Simulation summary

* Hf₀.₉Sc₀.₁O₁.₉₅/4H-SiC interface: r2SCAN with hybrid band edges (remark: a learned potential made the glass) valence band lineup (4H-SiC measured from Hf₀.₉Sc₀.₁O₁.₉₅) 2.072 eV
* 2D heterostructure HfSSe/WSSe: r2SCAN+rVV10 with HSE06 band edges conduction band lineup (HfSSe measured from WSSe) -1.437 eV
* trigonal Zr₅Te₆(10-11)/hexagonal La₁₀Si₈O₃(10-10) junction: r2SCAN+rVV10 work of separation 1.19 J/m², shortest interatomic distance across the interface 2.24 Å, contact potential difference Φ(Zr₅Te₆) − Φ(La₁₀Si₈O₃) 1.63 eV
* interface between Ta₃Co and HfO₂: r2SCAN with HSE06 band edges (remark: a learned potential made the glass; doubtful) Schottky barrier height for holes 4.097 eV
* ReB₂/AlN(10-10) interface: r2SCAN with HSE06 band edges (remark: this method failed its lab check) Schottky barrier height for electrons 2.40 eV, Schottky barrier height for holes 3.21 eV
* Pm-3n Nb3Ge(111) on R-3m YOF(0001): r2SCAN+rVV10 with HSE06 band edges (remark: this method failed a lab check: a barrier's change between two metals on one substrate) Schottky barrier height for electrons 2.01 eV, Schottky barrier height for holes 4.65 eV
* ML SnO/VSe₂: r2SCAN+rVV10 with HSE06 band edges (remark: this method failed a lab check: a barrier's change between two contacts, against spectra) Schottky barrier height for electrons 2.717 eV, Schottky barrier height for holes 1.271 eV
* cubic BaNbO₃(111)/hexagonal InGaO₃(0001) junction: r2SCAN+rVV10 shortest interatomic distance across the interface 1.76 Å, dipole-induced potential shift at the interface -0.39 eV
* SrZr0.5Hf0.5O3/SrSnO3 on SrSnO3(001): a dielectric-dependent hybrid + SOC valence band lineup (SrZr₀.₅Hf₀.₅O₃ measured from SrSnO₃) 0.105 eV, theoretical band gap of SrZr₀.₅Hf₀.₅O₃ 6.139 eV, theoretical band gap of SrSnO₃ 4.281 eV
* rhombohedral CrBr₃(0001) on top of hexagonal BN(0001): r2SCAN+rVV10 with HSE06 band edges valence band lineup (CrBr₃ measured from BN) -0.79 eV, conduction band lineup (CrBr₃ measured from BN) -3.30 eV
* Ir(001) bonded to Zr-terminated orthorhombic perovskite-structured SrZrO₃(101): r2SCAN+rVV10 interfacial distance 2.07 Å
* P63/mmc WSe2(0001) on P-4m2 AlInAs2(112) [zincblende (110)]: r2SCAN+rVV10 work of separation 0.25 J/m², shortest interatomic distance across the interface 3.41 Å, dipole-induced potential shift at the interface -0.05 eV
* spinel Ag₂MoO₄(111) on top of rhombohedral Al₄C₃(0001): r2SCAN+rVV10 with HSE06 band edges valence band lineup (Ag₂MoO₄ measured from Al₄C₃) -2.13 eV, conduction band lineup (Ag₂MoO₄ measured from Al₄C₃) -0.78 eV
* C2/c LaNbO4(010) on F-43m SiGe(110): r2SCAN+rVV10 with HSE06 band edges valence band lineup (LaNbO₄ measured from SiGe) -4.38 eV, conduction band lineup (LaNbO₄ measured from SiGe) -0.13 eV
* Al(111) bonded to scheelite-structured LiYF₄(112): r2SCAN+rVV10 with HSE06 band edges Schottky barrier height for electrons 3.32 eV
* P-3m1 MgCl2(0001) on P-4m2 HgCdTe2(100) [zincblende (110)]: r2SCAN+rVV10 work of separation 0.14 J/m², shortest interatomic distance across the interface 3.75 Å, dipole-induced potential shift at the interface -0.03 eV
* cubic GaP(100) on top of tetragonal ZnSnP₂(100), fit 3: r2SCAN+rVV10 with HSE06 band edges (remark: not checked against measurements) valence band lineup (GaP measured from ZnSnP₂) -0.18 eV, conduction band lineup (GaP measured from ZnSnP₂) 0.31 eV
* hexagonal Nb₂GaC(0001)/InSe(0001) (P-6m2) junction: r2SCAN+rVV10 (remark: this method failed a lab check: work of separation) work of separation 2.10 J/m²
* orthorhombic Cu₃Sn(001)/tetragonal CoSn₂(110) junction: r2SCAN+rVV10 work of separation 2.09 J/m², shortest interatomic distance across the interface 2.66 Å, contact potential difference Φ(Cu₃Sn) − Φ(CoSn₂) 0.13 eV
* Hf₀.₇Si₀.₃O₁.₄₅N₀.₃₆/4H-SiC interface: r2SCAN meta-GGA (remark: a learned potential made the glass) ρ (insulator) 7.273 g cm⁻³, optical dielectric constant of the insulator 4.013
* TiTe/β-Ga₂O₃(100) interface: r2SCAN with HSE06 band edges (remark: this method failed its lab check) Schottky barrier height for electrons -0.19 eV, Schottky barrier height for holes 4.37 eV
* hcp Er(10-11)/orthorhombic Ba₂ZnAs₂(010) stack: r2SCAN+rVV10 with HSE06 band edges (remark: this method failed a lab check: a barrier's change between two metals on one substrate; 4f levels left out) Schottky barrier height for electrons 0.13 eV, Schottky barrier height for holes 0.98 eV
* ScSi/F-terminated diamond(100) interface: r2SCAN with HSE06 band edges (remark: this method failed its lab check) Schottky barrier height for electrons 0.33 eV, Schottky barrier height for holes 4.96 eV
* Fm-3m HfO2(111) on monolayer MoS2: r2SCAN+rVV10 (remark: this method missed its lab check) out-of-plane ε∞ of the film 4.92